{"compound": "Hf5 S5 Se3 Te2", "space_group": "Cm, monoclinic", "system": "neutral Se-on-Te antisite defect (site 1 of 2), supercell size: 30 atoms", "method": "rVV10", "electronic density of states near the Fermi level (within about 0.4 eV) [states/eV per atom]": 0.122}